DFT results

- Bi2Nb6O (P-4m2, no. 115): r²SCAN+rVV10 formation enthalpy -0.40 eV/atom
- NbTi3N4 (I4/mmm, no. 139): r2SCAN formation enthalpy -1.75 eV/atom
- ScGaAs2 (Pna21): r2SCAN formation enthalpy -0.72 eV/atom
- ordered Zr0.5Ti0.5Os (Fm-3m, no. 225): r2SCAN formation enthalpy -0.65 eV/atom
- beryllium orthovanadate (P-4, no. 81): r2SCAN formation enthalpy -2.59 eV/atom
- CsGe2Br5 (P1, no. 1): HSEsol formation enthalpy -0.95 eV/atom
- ordered Mg0.25Zn0.75O (Pmn21, no. 31): r2SCAN formation enthalpy -1.95 eV/atom
- ordered Sn0.5Ge0.5Se (R3m, no. 160): HSE06 formation enthalpy -0.27 eV/atom
- Pt3CuO4 (Cmmm, no. 65): r²SCAN+U formation enthalpy -0.62 eV/atom
- Re2CrMgLi2B6P12 (Cm, no. 8): HSE06 formation enthalpy -0.45 eV/atom
- PbTiO3 (P63mc): r2SCAN formation enthalpy -2.36 eV/atom; vs experiment: PbTiO3 (macedonite, P4mm): formation enthalpy -1198.7 kJ/mol (298.15 K)
- GaZnLiGeP2S2 (P2, no. 3): HSE06 formation enthalpy -0.69 eV/atom
- NiBeO3 (P63/mmc, no. 194): r²SCAN+U formation enthalpy -1.57 eV/atom
- scandium aluminate (Pbcn, no. 60): r2SCAN formation enthalpy -3.54 eV/atom
- WVCrO6 (P42nm, no. 102): r²SCAN+U formation enthalpy -2.37 eV/atom
- ordered Hf0.5Zr0.5N (P4/mmm, no. 123): r2SCAN formation enthalpy -1.93 eV/atom